InGaZnO₄ with an amorphous structure, Zn atom (neighbours O at 1.93, 1.96 and 1.98 Å; H at 1.80 Å; nearest metal Zn at 2.71 Å; 1.8 Å from the defect) at an O vacancy holding one H (charge +1; as H on metal; the missing O was bonded to 1 In, 1 Ga and 2 Zn; nearest metals Zn at 2.1 Å, Ga at 2.1 Å, In at 2.1 Å, Zn at 2.3 Å and Zn at 3.3 Å) by r2SCAN meta-GGA (remark: such values missed their lab check; a learned potential made the glass) → ⁶⁷Zn C_Q 23.1 MHz, η_Q 0.32